Computed values

Formula  Space group  Case  Functional  Result  measured
ReRuAlSi2  I4mm  hydrogen interstitial (H(i))  DFT-PBEsol  H binding energy (one added atom) -0.71 eV; V(host + one H atom) − V(host) 4.4 Å³; change in the cell's net magnetic moment due to a single hydrogen interstitial 0.00 Bohr magnetons  -
KMo2O4  P-1  -  DFT-r2SCAN  bulk modulus K 98 GPa  -
HfZrGe2SbTe  P4/nmm  -  r2SCAN+rVV10  formation enthalpy -0.73 eV/atom  -
HgCd2F6(2-1-14) slab  P3112  -  r2SCAN+rVV10  surface energy σ 0.76 J/m2  -
K2SrAl4Si4  I4/mmm  -  DFT-r2SCAN  formation enthalpy -0.21 eV/atom  -
Li2BiTaO6(0001) slab  R-3  -  r2SCAN+rVV10  VBM depth below vacuum (semi-local functional) 7.17 eV; semilocal electron affinity χ = E_vac − EC 4.76 eV  -
YPS4  I41/acd  -  r2SCAN+rVV10  modulus of rigidity 26 GPa; E 66 GPa  -
Cs2CaI4  I4/mmm  -  r2SCAN+rVV10  formation enthalpy -1.81 eV/atom  -
MnCo  Cmmm  -  DFT-r2SCAN  bulk modulus K 144 GPa  -
LaMnGe  P4/nmm  -  DFT-r2SCAN  cell volume per atom 22.9 Å3/atom  -
Ba3Bi2O  Cmcm  -  r2SCAN+rVV10  formation enthalpy -1.66 eV/atom  -
Ca7Bi2SiO6  Cmcm  -  DFT-r2SCAN  modulus of rigidity 37 GPa; E 92 GPa  -
TiVO3  R-3  -  DFT-r2SCAN  modulus of rigidity 90 GPa; E 236 GPa  -
Cu2Ni4(TeO6)(TeO3)2  P21212  -  r2SCAN+U  bulk modulus K 92 GPa  -
Ba3CrNb32O56  P1  -  DFT-r2SCAN  formation enthalpy -2.72 eV/atom  -
Cu8Mo3SO19F  Pm  -  DFT-HSE06  cell volume per atom 13.8 Å3/atom  -
Sc18Al7N12  P-62m  -  DFT-r2SCAN  magnetic moment per atom 0.00 μB/atom  -
Ti6AlGe  P-6m2  -  DFT-r2SCAN  bulk modulus K 128 GPa  -
Zr7C6  R-3  -  DFT-r2SCAN  modulus of rigidity 153 GPa; E 363 GPa  -
FeCo2Ge2As4(100) slab  P21/c  non-spin-polarized  DFT-r2SCAN  surface energy σ 1.08 J/m2  -
Ge2S3  P-31m  -  DFT-r2SCAN  calculated smallest valence-to-conduction band separation at the same k-point 2.29 eV  -
La2GaO2Cl  P4/nmm  -  r2SCAN+rVV10  largest site-resolved magnetic moment 0.11 Bohr magnetons; μ0M 0.00 T; magnitude of the spin polarisation P at the Fermi energy 0.00 %; energetic preference for ferromagnetism over the lowest-lying alternative ordering -14 meV per magnetic atom  -
ZrTi2N3  P-3m1  -  DFT-r2SCAN  formation enthalpy -1.89 eV/atom  -
Sm2WC2  P42/mnm  -  DFT-r2SCAN  crystallographic density Dx 9.94 g/cc; E_hull (compound itself excluded from the hull) -39 meV per atom; DOS(EF) 0.40 per eV per atom  -
Cs2GeSb2  Ibam  -  DFT-HSE06  calculated band gap Eg 1.03 eV  -
Ge6Ir4Te3Se3  R-3  -  the study of doping limits (r2SCAN+rVV10, against HSE06's band edges)  p-type Fermi-level pinning energy above the valence-band maximum -0.55 eV; n-type doping limit below the conduction band minimum 0.66 eV  -
AgMg8Cd7Te16  Pm  -  DFT-r2SCAN  crystallographic density Dx 4.74 g/cc; E_hull (compound itself excluded from the hull) 25 meV per atom; cohesion energy 2.65 eV/atom  -
RhIrP(201) slab  P4/nmm  -  DFT-r2SCAN  vacuum work function 4.85 eV  -
Ba13Au14As14  P-3  (10-11) surface  DFT-r2SCAN  surface energy σ 0.59 J/m2  -
Sr2BeTiO5  Imma  -  DFT-r2SCAN  bulk modulus K 150 GPa  -
Ca6PbSiO2(110) slab  Fm-3m  -  DFT-r2SCAN  r2SCAN-calculated energy of nondissociative adsorption of NH3 -0.78 eV  -
hexagonal WC  P-6m2  -  DFT-r2SCAN  formation enthalpy -0.18 eV/atom  formation enthalpy = -37.7 kJ/mol (298 K)